{"formula": "LaMgPdGa2", "sg": "Imm2", "xc": "DFT-r2SCAN", "elastic stiffness C44 [GPa]": 39.1, "elastic stiffness C55 [GPa]": 31.3, "elastic stiffness C66 [GPa]": 29.5}